Simulation summary

Task: estimate the DFT-PBEsol result for CoFe (Cmmm, orthorhombic) (-3% (001) biaxial strain).
Answer: calculated energy band gap 0.0 eV
Experimentally, unstrained CoFe (phase not stated) has a band gap of 0 eV (metallic, no gap).

Task: estimate the DFT (LDA) result for Ag3CuNi2Sn2 (P-4m2, tetragonal) ([100] axis strained uniaxially by +0.8%).
Answer: calculated energy band gap 0.0 eV

Task: estimate the DFT (r2SCAN) result for Mg5In (P-62m).
Answer: calculated energy band gap 0.0 eV

Task: estimate the DFT-PBE result for NiHf2 (Fm-3m, cubic).
Answer: calculated energy band gap 0.0 eV
In experiments on NiHf2 (C16, I4/mcm), the band gap is 0 eV (a metal, no gap).

Task: estimate the PBEsol+D3 result for ordered Ge0.5Si0.5O2 (Cmmm, orthorhombic) ([100] axis strained uniaxially by +1.2%).
Answer: calculated energy band gap 2.4 eV

Q: What does revPBE give for a 2D sheet of ordered SnSe0.5S1.5 (+0.75% in-plane biaxial strain)?
A: The calculated energy band gap is 1.3 eV.

Task: estimate the rSCAN result for MnFeNi2 (C2/m, monoclinic) ([100] axis strained uniaxially by +2%) (remark: not the ground state).
Answer: calculated energy band gap 0.0 eV

Q: What does PW91 give for HfPt6Si6 (P6/mmm, hexagonal) (under 10 GPa pressure)?
A: The calculated energy band gap is 0.0 eV.